Computed values

BiMnGeO₅ in Pbam, No. 55 / r²SCAN+U / ferromagnetic stabilization energy relative to the lowest competing magnetic order -49 meV per magnetic atom
MnV₅O₁₂ in Pm, No. 6 / r²SCAN+U / ferromagnetic stabilization energy relative to the lowest competing magnetic order 4 meV per magnetic atom